First-principles data

Compound & Case & Method & Remark & Quadrupole coupling C_Q of ¹⁷O [MHz] \\
\hline
amorphous Ga-Zn-O with Ga:Zn = 5:1 & O atom (bonded to 3 Ga; 3.97 Å from the defect) at interstitial H (charge -1; as H on metal; nearest metals Ga at 1.6 Å, Ga at 2.1 Å, Ga at 3.0 Å, Ga at 3.1 Å and Zn at 3.3 Å) & HSE06 on r2SCAN geometries & such values missed their lab check; a learned potential made the glass; usually not the lowest form at this charge; includes a lasting rearrangement of the glass & 3.31 \\